Crystal & System & Functional & Remark & Segregation energy at the preferred site with respect to the substitutional position in bulk Cu (negative = exothermic) [eV] \\
\hline
W at the Σ27 (115)[1-10] symmetric tilt grain boundary in fcc Cu & one solute atom per 1.00 nm² & DFT-PBEsol & the same calculation in r2SCAN missed its lab check & -0.42 \\